DFT results

DD-RSH-CAM run on luzonite AlGa₃As₄, Cu incorporated on the Ga sublattice, ordered phase of the alloy (remark: may be too deep; this method missed its lab check on levels) finished: spectral width of the emission at room temperature (e⁻ capture, initial q = -1) = 0.22 eV
HSE06 hybrid DFT run on normal spinel magnesium aluminate, Sr incorporated on the Mg sublattice (remark: a charge may not be stable) finished: spectral width of the emission at room temperature (e⁻ capture, initial q = +1) = 0.80 eV
DD-RSH-CAM run on MgZnO2 (space group Pmc21), W on Zn's site, an ordered alloy finished: free-to-bound emission linewidth at room temperature (hole capture in charge state +2) = 0.79 eV